compound, symmetry, case, method, remark, result
diamond-cubic Ge, Fd-3m, "N on Ge's site, charge -1", HSE06 hybrid DFT, "from a small supercell, whose images affect the defect strongly", nearest-neighbor N–Ge distance (4 Ge atoms) 2.13 Å
zinc-blende GeSi, F-43m, "interstitial N, ordered model, charge -1", r2SCAN meta-GGA, -, d(N–Ge) for the 2nd–3rd nearest Ge atoms 3.18 Å; bond-stretching force constant between nitrogen and each of its 2nd to 3rd closest germanium atoms 0.9 eV/Å²